Computed values

reaction of Nb(CH3O)Cl4 with CH3OH to form Nb(CH3O)2Cl3 and HCl in the gas phase
functional: ωB97M-V//ωB97X-D3(BJ)
remark: this method missed its lab check on transition metals' reaction enthalpies
enthalpy of reaction at 298 K: -30.8 kJ mol⁻¹
Gibbs free energy of the products relative to the reactants at 100 °C and 1 bar: -20.6 kJ mol⁻¹
Gibbs free energy of the products relative to the reactants at 200 °C and 1 bar: -17.6 kJ mol⁻¹
Gibbs free energy of the products relative to the reactants at 300 °C and 1 bar: -14.8 kJ mol⁻¹
Gibbs free energy of the products relative to the reactants at 400 °C and 1 bar: -11.9 kJ mol⁻¹

a free-standing (100) film of 6 cation layers cut from β (C2/m) Ga2O3, indexed on a 12.2 × 3.0 × 5.8 Å cell, 2×1 cell, bare, doped with 2 Mg for Ga and 1 O vacancy per 35 Å² cell, dopants in the outermost cation layer
functional: r2SCAN+rVV10
remark: this method missed its lab check
segregation energy relative to the film midplane, with E_seg < 0 meaning segregation is favourable: -0.376 eV per Mg

the aqueous cleavage of the Si-N bond of SiF3-N(SiH3)2 (a cluster model of silicon nitride) by HF2⁻, 2 further explicit waters, etchant at 1 mol/L, associative path
functional: B3LYP-D4/C-PCM
remark: this method missed its lab check; ωB97M-V's Si-N barriers are far below those from measured etch rates
Gibbs free energy increase at 25 °C between the two points that define the ωB97M-V barrier: 49.1 kJ mol⁻¹

the gas-phase protolysis Ir(acac)(CO)2 + (CH3)2NNH2 → Ir(CH3N(CH3)NH)(CO)2 + Hacac, Hacac: acetylacetone (enol), acac: acetylacetonate
functional: PBE0-D3(BJ)//ωB97X-D3(BJ)
remark: the same calculation in ωB97M-V missed its lab check on transition metals' reaction enthalpies
enthalpy of reaction at 298 K: 58.9 kJ mol⁻¹

nitrogen incorporated in place of oxygen in an amorphous Ga-Zn-O network (Ga-to-Zn ratio of 1 to 2), at an O site originally bonded to Ga at 1.77 Å, Zn at 1.90 Å, Zn at 1.96 Å
functional: DD-PBE0
remark: a learned potential made the glass; not checked against measurements, and a related check on crystals missed; a single hole may be bound too weakly; one site in one model
effective two-electron correlation energy (U_eff): 0.23 eV

an isolated pair of neutral Lu and Pb atoms, lowest electronic state found, relative to the separate atoms
functional: scalar-relativistic Hartree-Fock
remark: not checked against measurements; lacks spin-orbit coupling, which matters here
V(r = 1.2 Å): 143.3 eV
V(r = 1.3 Å): 96.66 eV
V(r = 1.4 Å): 65.82 eV
V(r = 1.5 Å): 45.12 eV
V(r = 1.6 Å): 31.08 eV
V(r = 1.8 Å): 14.87 eV

amorphous phase of In-Ga-Zn-O with 3:1:1 cation stoichiometry, Zn atom (neighbours O at 1.84, 1.93, 1.94 and 2.10 Å; nearest metal Ga at 2.89 Å; 2.39 Å from the defect) at an O vacancy (charge +2; the missing O was bonded to 1 In, 1 Ga and 1 Zn; nearest metals In at 2.1 Å, Ga at 2.1 Å, Zn at 2.4 Å, In at 3.2 Å and Ga at 3.3 Å)
functional: r2SCAN
remark: not checked against measurements; a learned potential made the glass; without the cell's charged background, about 0.2 eV higher per unit of positive charge; with the core hole its sign may differ
initial-state Zn 1s core-level binding energy shift relative to the Zn average in the defect-free film: 0.17 eV
Zn 1s binding energy shift in the initial-state approximation, relative to the same atom without the defect: 0.53 eV

amorphous ternary oxide containing gallium and zinc in a mole ratio of 5 to 1, Ga atom (bonded to 5 O at 1.85 to 2.05 Å), defect-free, quenched sample 6
functional: r2SCAN with semicore states
remark: such values missed their lab check; a learned potential made the glass
⁷¹Ga quadrupolar coupling constant C_Q: -15.7 MHz

bare Ru(0001) surface, band of the scissor of CH2 bonded to C and Ru (mixed with the antisymmetric deformation of CH3 bonded to Pt; C-C stretch of CH2 bonded to C and Ru; one mode per cell) at the reacting site after the step Pt(MeCp)Me3 → C9H15Pt* + H* (Pt(MeCp)Me3 dissociates at a C-H bond of the ring's methyl), 1.0 nm² cell
functional: r2SCAN+rVV10
remark: not checked against measurements; the product may have lower forms
IR band intensity per simulation cell (electric field along the surface normal): 1.6 km/mol

the reaction CH3CH2OH* → CH2CH2OH* + H* on Mo(110) precovered with 1.7 PhEt per nm², 1.75 nm² cell, PhEt: ethylbenzene
functional: rev-vdW-DF2
remark: the search may have missed a lower arrangement of the layer
C–H distance in the transition state, breaking bond: 1.49 Å
rigid-slab imaginary frequency at the first-order saddle point, given as a positive number: 1088 cm-1
net charge on the adsorbate at the saddle point (Bader partitioning): -0.45 e
zero-point energy contribution to the forward activation barrier: -0.17 eV

bare wurtzite ZnO(10-10), ordered monolayer of the amine C4H11N (R-NH2 → RNH2*, R = butyl), 3.98 molecules per nm², 2 per cell
functional: optB88-vdW on rev-vdW-DF2 geometries
remark: not checked against measurements
grafting energy per molecule from the vapour onto the ungrafted surface (favourable when negative): -1.81 eV

solid Cu(thd)2, molecular crystal, space group P21/c, 2 formula units per primitive cell
functional: r2SCAN-D4//rev-vdW-DF2
remark: the same calculation in rev-vdW-DF2 missed its lab check on differences between like compounds; melting and decomposition are ignored; this method overstates metal-organics' vapor pressures, on average over tenfold; a very soft mode may overstate the entropy and pressure
decadic logarithm of the saturation pressure p_sat in Pa at 125 °C: 1.7
decadic logarithm of the saturation pressure p_sat in Pa at 175 °C: 3.6
decadic logarithm of the saturation pressure p_sat in Pa at 225 °C: 5.1

H-covered Ge(111) with one adatom bound to each topmost Ge, etch step (*Ge)SiH2F + HF(g) + H2O(g) → *GeH + H2O(g) + SiH2F2(g) (HF breaking the last Si-Ge back bond, with H2O as the proton's relay), 1.25 nm² cell
functional: rev-vdW-DF2//r2SCAN+rVV10
remark: r2SCAN+rVV10 missed its lab check on barriers
energy barrier from the adsorbed reactants to the transition state: 0.63 eV
transition-state energy relative to the separated reactants: -0.08 eV
E_a,rev (from adsorbed products): 1.33 eV

OsAl (Pm-3m), In migration by the vacancy mechanism, on Al's site, paired with a vacancy of Al, rich limits set by the pure elements or spontaneous vacancies, ignoring other compounds
functional: optB86b-vdW on r2SCAN geometries
remark: the same calculation in r2SCAN missed its lab check; an upper bound; diffusion in real samples may be far faster
E_a for diffusion, equilibrium c_v, Os-rich: 5.57 eV
E_a for diffusion, equilibrium c_v, Al-rich: 6.31 eV

Ge in place of one Ti atom 0.2 Å below the Si/Ti-terminated Ti5Si3(0001) surface
functional: r2SCAN+rVV10 on rescaled rev-vdW-DF2 geometries
remark: the same calculation in rev-vdW-DF2 missed its lab check on pure metals; the slab may have a lower magnetic state; a whole plane shifted sideways, so it may depend on the slab's size
Ge_Ti defect formation energy with chemical potentials from solid Ge and solid Ti: 0.37 eV
E_seg (vs. equivalent site 5.1 Å deep, negative when this site is preferred): -2.20 eV

θ-TaN(0001), with a full layer of NH in the places of the next N, Cl atom (in ClMoO2; bonded to Mo; accepting 2 H bonds from N) of the adsorbed product of the step N-H* + MoO2Cl2 → N-MoO2Cl* + HCl, coverage 1.12 per nm²
functional: RPBE ΔSCF on r2SCAN+rVV10 geometries
remark: its lab check passed, but had no case like this; an idealized termination; the program warned about the relaxation's electronic state; the slab is probably too thin, so it may be 0.4 eV off; the product may have lower forms
Cl 2p3/2 binding energy (referenced to the Fermi level, calibrated to one measured line): 199.11 eV